Calculated properties

La2Pt4Ga3Si (P-4m2), neutral Si-on-Ga antisite (4-fold site), 30-atom cell; PBEsol; density of states within about 0.4 eV of the Fermi level 0.548 states/eV per atom
TaSn₂S₂Se₄ (P3m1), Va_{Ta}⁰, 36-atom cell, from the pure elements; rVV10; formation energy 2.3 eV
Nb2CSSe, neutral Nb vacancy (6-fold site) in a sheet, 35-atom cell; r2SCAN+rVV10+SOC; density of states within about 0.4 eV of the Fermi level 0.287 states/eV per atom
ZrTi2Nb2N5 (I4mm); PBEsol; calculated band gap 0.0 eV
TiWNi₂Si₂(010) (P2₁/m), 9.0 Å film; HSE06 (remark: doubtful: it includes the strain energy of another functional's geometry); surface energy 2.8 J/m2
Li3AlGa2O6 (C2/m), neutral Ga-on-Li antisite (site 2 of 2), 36-atom cell; r²SCAN; mean outward shift of the defect site's first shell of neighbours 0.115 Å; largest shift of a host atom 0.127 Å
LaMnRuP₂ (I4̄m2); PBEsol; formation energy -1.0 eV/atom
GeTe, slab model of the (100) surface, about 12 Å thick, with Pb for the outermost Ge; PBEsol; ionization potential 4.2 eV
V₂TiMoS₈ (Pmm2), Cd_{V} (site 2 of 2), 1 in 4; rMS-RPBEl (remark: doubtful: it includes the strain energy of another functional's geometry); substitution energy 5.0 eV
AlBAs₂(100) (P4̄m2), 12.8 Å film; r²SCAN; electron affinity 4.6 eV
Ta₅Cu₄Ge₄ (P1̄), Zr_{Ta} (11-fold site), 1 in 10; PET-MAD-S 1.6 (machine-learned potential); substitution energy -1.1 eV
TiRh₂Fe (C2/m); PBEsol; volume 13 Å³/atom